{"compound": "VPtSe2Te2", "space_group": "P-3m1, #164", "system": "on the lattice of TaPtSe2Te2", "method": "DFT-HSE06", "density of states within about 0.2 eV of the Fermi energy [states/eV per atom]": 0.222, "spin polarization near the Fermi level [%]": 29.64, "maximum site-projected spin moment [μB]": 1.931}
{"compound": "Hf3Nb4N7", "space_group": "C2/m, #12", "method": "PBEsol+DMFT", "computed bandgap [eV]": 0.0}